Computed values

Q: What does hybrid DFT (HSE06) give for Ag3Mg4RbSb4 (I4mm) (remark: doubtful: it includes the strain energy of another functional's geometry)?
A: The formation energy per atom is -0.24 eV per atom.

Task: estimate the DFT (r2SCAN) result for PdSe3Te2 (Pm).
Answer: formation energy per atom -0.16 eV per atom

Q: What does AM05 give for Cu2HgSe2SnTe2 (Fmm2) (remark: doubtful: it includes the strain energy of another functional's geometry)?
A: The formation energy per atom is -0.18 eV per atom.

Q: What does DFT (r2SCAN) give for Pt2SrZn2Zr (P-3m1)?
A: The formation energy per atom is -0.80 eV per atom.

Q: What does hybrid DFT (HSE06) give for BaPd (R-3m)?
A: The formation energy per atom is -0.61 eV per atom.

Task: estimate the N12 result for Al3N2P (I-4m2).
Answer: formation energy per atom -0.77 eV per atom

Q: What does optB88-vdW give for GaHfInN4Zn (Pm)?
A: The formation energy per atom is -0.71 eV per atom.

Task: estimate the DFT-PBEsol result for InO4Sb (Cmcm).
Answer: formation energy per atom -1.32 eV per atom

Q: What does optB88-vdW give for Ge2SnZr3 (P3m1) (remark: doubtful: it includes the strain energy of another functional's geometry)?
A: The formation energy per atom is 0.06 eV per atom.

Task: estimate the RPA@r²SCAN result for HfTi2 (P-6m2).
Answer: formation energy per atom 0.08 eV per atom

Q: What does MACE-MPA-0 (machine-learned potential) give for Ba2Pb2As2O (I4/mmm)?
A: The formation energy per atom is -0.95 eV per atom.

Task: estimate the DFT-PBEsol result for Ir4Mg3Zr (Im-3m).
Answer: formation energy per atom -0.48 eV per atom

Task: estimate the SCAN result for Be2CuInTe4 (I-42m) (remark: doubtful: it includes the strain energy of another functional's geometry).
Answer: formation energy per atom -0.35 eV per atom

Task: estimate the hybrid DFT (HSE06) result for AlCaHfIr2 (I-4m2).
Answer: formation energy per atom -0.83 eV per atom

Task: estimate the PET-OMAD-S (machine-learned potential) result for HgMoRu (I4mm).
Answer: formation energy per atom 0.23 eV per atom

Task: estimate the DFT (r2SCAN) result for BaSr3Ge2Se8 (Pm).
Answer: formation energy per atom -1.51 eV per atom

Task: estimate the DFT-PBEsol result for Pd2Tl3 (P-3m1).
Answer: formation energy per atom -0.16 eV per atom

Q: What does hybrid DFT (HSE06) give for LiNa3O2 (P-4m2)?
A: The formation energy per atom is -1.31 eV per atom.

Q: What does hybrid DFT (HSE06) give for IrTaV2 (P4_2/mmc)?
A: The formation energy per atom is -0.53 eV per atom.

Task: estimate the hybrid DFT (HSE06) result for GaGeSb (P-3m1).
Answer: formation energy per atom -0.08 eV per atom

Task: estimate the hybrid DFT (HSE06) result for Ca3O6W (C2/m).
Answer: formation energy per atom -2.81 eV per atom
In experiments on Ca3O6W (P21/c), the formation enthalpy is -2930.5 kJ/mol (298 K).

Task: estimate the DFT (LDA) result for Ge2Nb (I4/mmm).
Answer: formation energy per atom -0.37 eV per atom
When Ge2Nb (P6222) is measured, the formation enthalpy is -20.8 kcal/mol (298 K).

Q: What does MACE-MPA-0 (machine-learned potential) give for Sc2Mn3RuSi4 (C222)?
A: The formation energy per atom is -0.65 eV per atom.

Q: What does DFT-PBEsol give for Cu2Na2O4Zr (C2/m)?
A: The formation energy per atom is -1.77 eV per atom.